{"formula": "a-InGaZnO4", "case": "O atom (bonded to 1 In, 1 Ga and 2 Zn; 2.80 Å from the defect) at an O vacancy holding one H (charge -1; as H on metal; the missing O was bonded to 2 In and 1 Zn; nearest metals In at 2.0 Å, In at 2.1 Å, Zn at 2.4 Å, Ga at 2.8 Å and Ga at 2.9 Å)", "xc": "LAK on r2SCAN geometries", "remark": "such values missed their lab check; a learned potential made the glass; metals trap two of the electrons, and in HSE06 such forms are almost never as stable as charge +1", "C_Q(¹⁷O) [MHz]": 2.53}